DFT results

## ordered In0.5Al0.5N (space group No. 123)
GGA-PBEsol results
computed smallest direct gap: 2.415 eV
observed: In0.5Al0.5N (alloy, wurtzite, P63mc): optical gap 2.56 eV (film, sputtered on sapphire, degenerate n-type 10^20-10^21 cm-3, Burstein-Moss shifted)